## cubic Y2O3 in Ia-3, Ca on Y's site next to Zr on Y's site, charge 0, on the Y site with 6 O at 2.28 Å and the Y site with 6 O at 2.25 to 2.33 Å, atom: Zr with 6 O at 2.06 to 2.23 Å, part of the defect
r²SCAN ΔSCF results
remark: such values missed their lab check, which had only other elements
Zr 3d core-level shift with respect to Zr_Y in the +1 charge state: -0.36 eV
initial-state contribution to the Zr 3d core-level shift relative to substitutional Zr on the Y site in charge state +1: -0.37 eV
final-state component of the Zr 3d CLS (vs. Zr_Y with q = +1): 0.01 eV

## m-HfO2, Ta-Zr pair (Ta_Hf–Zr_Hf), charge +1, atom: Zr with 7 O at 2.03 to 2.33 Å, part of the defect
PBEsol ΔSCF on r²SCAN geometries results
remark: such values missed their lab check, which had only other elements
Zr 3d core-level shift with respect to Zr_Hf in the 0 charge state: 0.18 eV

## amorphous SiO2 with an orthorhombic Hf0.5Zr0.5O2(100) overlayer, Zr atom (bonded to 6 O at 1.97 to 2.48 Å; 2.2 Å from the defect's centre; 1.5 Å into the orthorhombic Hf0.5Zr0.5O2 from the interface) at an O vacancy with added 2 H (charge +4; 0.7 Å into the amorphous SiO2 from the interface) in a stack
HSE06 ΔSCF results
remark: atoms' shifts narrowly missed their lab check; one small model of the interface; the alloy is an ordered stand-in; the passivant doesn't stay bonded at the defect
ΔEB(Zr 3d) relative to the mean defect-free o-Hf0.5Zr0.5O2 line: 1.58 eV

## bixbyite O3Sc2, Zr-vacancy pair (Zr_Sc–v_O), charge -1, on the Sc site with 6 O at 2.08 to 2.16 Å, atom: Zr with 5 O at 2.08 to 2.29 Å, part of the defect
HSE06 ΔSCF on r²SCAN geometries results
remark: such values missed their lab check, which had only other elements
Zr 3d core-level shift with respect to Zr_Sc in the +1 charge state: -2.94 eV

## all-amorphous ZrO2-on-Al2O3 stack, Zr atom (bonded to 6 O at 2.10 to 2.22 Å; 2.2 Å from the defect's centre; 2.6 Å into the amorphous ZrO2 from the interface) at an O vacancy (charge 0; 1.9 Å into the amorphous ZrO2 from the interface) in a stack
r²SCAN ΔSCF on HSE06 geometries results
remark: atoms' shifts narrowly missed their lab check; one small model of the interface
Zr 3d core-level shift relative to the same atom in the defect-free structure: -0.99 eV